## single gas-phase pair of neutral Si and Os atoms, putative electronic ground state
scalar-relativistic r2SCAN results
ΔE from the lowest to the next-lowest electronic configuration found at R = 0.3 Å: 0.47 eV
ΔE from the lowest to the next-lowest electronic configuration found at R = 0.35 Å: 0.53 eV
ΔE from the lowest to the next-lowest electronic configuration found at R = 0.4 Å: 0.31 eV
ΔE from the lowest to the next-lowest electronic configuration found at R = 0.6 Å: 0.07 eV
ΔE from the lowest to the next-lowest electronic configuration found at R = 0.7 Å: 0.49 eV
ΔE from the lowest to the next-lowest electronic configuration found at R = 0.8 Å: 0.47 eV